monoclinic PbGaO(BO<sub>3</sub>) [P2<sub>1</sub>/m] | DFT (r2SCAN) | enthalpy of formation -1.97 eV/atom
tetragonal lithium thulium oxide (LiTmO<sub>2</sub>) [I4<sub>1</sub>/amd] | hybrid DFT (HSE06) | enthalpy of formation -3.09 eV/atom
tetragonal KBr<sub>2</sub>F [P4/mmm] | r²SCAN+rVV10 | enthalpy of formation -1.46 eV/atom
KBaGaTe5 [I4] | r²SCAN+rVV10 | enthalpy of formation -0.94 eV/atom
trigonal Be<sub>2</sub>NiN<sub>2</sub> [P-3m1] | DFT (PBE) | enthalpy of formation -0.48 eV/atom
monoclinic H<sub>3</sub>IO<sub>2</sub> [P2<sub>1</sub>] | r²SCAN+D4 | enthalpy of formation -0.77 eV/atom
RaCl2 [Fm-3m], no spin | rev-vdW-DF2 | enthalpy of formation -2.72 eV/atom
CaB2O4 [Aea2] | DFT (PBE) | enthalpy of formation -2.70 eV/atom [experiment: CaB2O4 (Pbcn): formation enthalpy = -2031 kJ/mol (298 K)]
tetragonal La<sub>2</sub>HgGe<sub>2</sub> [P4/mbm] | DFT (r2SCAN) | enthalpy of formation -0.81 eV/atom
monoclinic Ti<sub>2</sub>CO [C2/m] | DFT (r2SCAN) | enthalpy of formation -1.94 eV/atom
AcInNb2O7 [Amm2] | DFT (r2SCAN) | enthalpy of formation -2.87 eV/atom
CsNa2AuTe2 [I4/mmm] | DFT (r2SCAN) | enthalpy of formation -0.96 eV/atom
orthorhombic ZIS (ZnIn<sub>2</sub>S<sub>4</sub>) [Cmcm] | DFT (PBE) | enthalpy of formation -0.44 eV/atom
monoclinic NaMn<sub>2</sub>FeO<sub>6</sub> [Cm] | DFT (PBE) | enthalpy of formation -1.59 eV/atom
orthorhombic Cs<sub>2</sub>VAsO<sub>5</sub> [Pma2] | DFT (r2SCAN) | enthalpy of formation -2.12 eV/atom
orthorhombic Th<sub>5</sub>Ir<sub>2</sub>In<sub>4</sub> [Pbam] | DFT (r2SCAN) | enthalpy of formation -0.69 eV/atom
monoclinic WSe<sub>4</sub> [C2/c] | r²SCAN+rVV10 | enthalpy of formation -0.22 eV/atom
trigonal Be<sub>3</sub>B [P-3m1] | DFT (PBE) | enthalpy of formation 0.36 eV/atom
tetragonal Ba<sub>2</sub>CaBN<sub>3</sub> [P4/mmm] | DFT (r2SCAN) | enthalpy of formation -1.01 eV/atom
cubic bromine (Br) [Pm-3m] | r²SCAN+D3 | enthalpy of formation 0.50 eV/atom
rhombohedral SrMgSe<sub>2</sub> [R-3m] | DFT (r2SCAN) | enthalpy of formation -1.86 eV/atom
Pa2O5 [Ima2] | r²SCAN+rVV10 | enthalpy of formation -3.86 eV/atom
orthorhombic CaPtGa [Pnma] | DFT (PBE) | enthalpy of formation -0.91 eV/atom
tetragonal Hf<sub>2</sub>TaWNi<sub>4</sub> [P4/mmm] | DFT (r2SCAN) | enthalpy of formation -0.20 eV/atom
CaIBr [R-3] | DFT (PBE) | enthalpy of formation -1.83 eV/atom
hexagonal KNaO<sub>2</sub> [P6<sub>3</sub>/mmc] | hybrid DFT (HSE06) | enthalpy of formation -1.04 eV/atom
orthorhombic chlorine trifluoride (ClF<sub>3</sub>) [Imm2] | r²SCAN+rVV10 | enthalpy of formation -0.69 eV/atom
monoclinic PmNiO<sub>3</sub> [P2<sub>1</sub>/m] | r²SCAN+U | enthalpy of formation -2.32 eV/atom
Pt8B7 [Cm] | DFT (PBE) | enthalpy of formation -0.15 eV/atom
Al3PSe3 [Cc] | DFT (r2SCAN) | enthalpy of formation -0.92 eV/atom
tetragonal Tl<sub>2</sub>PbF<sub>4</sub> [I4/mmm] | DFT (PBE) | enthalpy of formation -2.00 eV/atom
CuMgTeSe₃ [P2₁, no. 4] | DFT (r2SCAN) | enthalpy of formation -0.48 eV/atom